Simulation summary

Within PET-OMAD-S (machine-learned potential), ordered Cd0.6Zn0.4S0.2Te0.8 (R3m) is found to have an elastic stiffness c44 of 15.27 GPa, a ν_VRH of 0.347, a polycrystalline longitudinal sound velocity of 3.421 km s⁻¹, a speed of sound (shear waves, polycrystal) of 1.658 km s⁻¹ and a θ_D^el of 178.8 K. MnNi5Ag6 (Immm) was studied in SevenNet-0 (machine-learned potential), where its Hill shear modulus equals 36.80 GPa, its E_Hill equals 100.5 GPa, its ν_VRH equals 0.365, its polycrystalline longitudinal sound velocity equals 4.269 km s⁻¹, its speed of sound (shear waves, polycrystal) equals 1.968 km s⁻¹ and its θ_D^el equals 270.7 K. C5H3ClN2O2 (P1) (at 2 GPa) was studied in r²SCAN+D3(BJ), where its lowest q = 0 optical phonon frequency ν_opt (minus sign if imaginary) equals 71.70 cm-1. TiWMoCo (Imm2) (uniaxially strained by +0.5% along [010]) was studied in PBEsol+DMFT, where its calculated E_gap equals 0.00 eV. Within revTPSS, Ti3CoPt2Si3 (P3m1) (under biaxial strain of -1% in the (0001) plane) is found to have a mean density of states in a window of roughly ±0.2 eV centred on E_F of 0.535 states/eV per atom. Within MACE-MPA-0 (machine-learned potential), TaNb2Si2 (P4/mbm) (under biaxial strain of +1.6% in the (110) plane) is found to have an atomic volume of 16.0 A^3/atom. RuSi2 (P4/mmm) was studied in WC, where its mean density of states in a window of roughly ±0.2 eV centred on E_F equals 0.284 states/eV per atom and its average band velocity magnitude at E_F equals 4.381 10⁵ m/s. Within r²SCAN+D3(BJ), C2H6N4O2 (P21/c) is found to have a hole conductivity effective mass (directional harmonic mean) of 3.733 m₀. Within DFT (r2SCAN), ZrTiVN3 (P3m1) (ε_biax = +2.4% in the (0001) plane, all other strains zero) is found to have a mean density of states in a window of roughly ±0.2 eV centred on E_F of 0.547 states/eV per atom, a strain energy of 21.04 meV/atom and an average in-plane stress (tensile positive) of 13.34 GPa. HfFe5 (F-43m) (-2% biaxial strain in the (001) plane) was studied in DFT (PBEsol), where its net magnetization equals 1.62 μB per atom. Within r²SCANh, Ba2MgS2Br2 (I4/mmm) (+2.4% biaxial strain in the (001) plane) is found to have a calculated lowest direct bandgap of 4.035 eV. Within DFT (r2SCAN), Y5Ge2O12 (C2/m) is found to have an atomic volume of 12.7 A^3/atom. SiCl4 (I-43m) was studied in rev-vdW-DF2, where its hole conductivity effective mass (directional harmonic mean) equals 2.064 m₀ and its median photon energy of the optical transitions equals 9.976 eV. AgCrTeF2 (P4/mmm) (uud state) was studied in WC, where its net magnetization equals 0.23 μB per atom. Within PET-OMat-S (machine-learned potential), In5GaAlP7 (R3m) (remark: without LO-TO splitting) is found to have a top zone-centre optical mode of 427 cm-1. Within MACE-MPA-0 (machine-learned potential), In2Ga3As5 (Imm2) (+2% biaxial strain in the (001) plane) is found to have a strain energy of 3.704 meV/atom and an average in-plane stress (tensile positive) of 1.132 GPa. TiWS3Se (P3m1) was studied in GFN1-xTB (tight binding) (remark: doubtful: it relaxed to a cell whose proportions differ from the given one's by over 8%), where its mean density of states in a window of roughly ±0.4 eV centred on E_F equals 0.585 states/eV per atom. W3Co2Al3 (P-62m) (under biaxial strain of -1.2% in the (11-20) plane) was studied in r²SCAN+SOC, where its mean density of states in a window of roughly ±0.2 eV centred on E_F equals 0.587 states/eV per atom, its strain energy equals 3.580 meV/atom and its average in-plane stress (tensile positive) equals -3.131 GPa. Within DFT (r2SCAN), trirutile NiTa2O6 is found to have an onset of the high-absorption region (α ≥ 10/μm) of 3.603 eV, a reflectivity R(λ = 589 nm) of 18.10 %, a n(589 nm) of 2.481, an imaginary part of the refractive index at 589 nm of 0.000, a n(193 nm) of 2.013 and an imaginary part of the refractive index at 193 nm of 1.287. ordered In0.25Al0.75As0.75Sb0.25 (Amm2) was studied in PBEsol+D3 (remark: doubtful: it includes the strain energy of another functional's geometry), where its formation energy equals -0.29 eV atom⁻¹. Ti4VIn3 (I4/mmm) (uniaxially strained by +1% along [100]) was studied in hybrid DFT (HSE06), where its atomic volume equals 17.8 A^3/atom. KMg2F5 (Immm) was studied in DFT (r2SCAN), where its atomic volume equals 11.5 A^3/atom. Within HISS, Ca2CoO3Br (P4/nmm) is found to have a calculated lowest direct bandgap of 3.742 eV. Within r²SCAN+rVV10, Ti3Pt3Ge2Si (Imm2) (remark: doubtful: it includes the strain energy of another functional's geometry) is found to have a formation energy of -1.01 eV atom⁻¹.